{"formula": "gas-phase dissociative ionization e⁻ + iPrNH2 → (CH3)2CNH2⁺ + H + 2 e⁻", "case": "parent molecule: isopropylamine", "xc": "r2SCAN-D4//ωB97X-D3(BJ)", "thermochemical reaction threshold ΔE(0 K) [eV]": 8.93}
{"formula": "gas-phase dissociative electron attachment e⁻ + TaCl4(dmae) → TaCl3(dmae) + Cl⁻", "case": "dmae: 2-dimethylaminoethoxo", "xc": "B2GP-PLYP-D3(BJ)//ωB97X-D3(BJ)", "remark": "not checked against measurements", "thermochemical reaction threshold ΔE(0 K) [eV]": 0.53}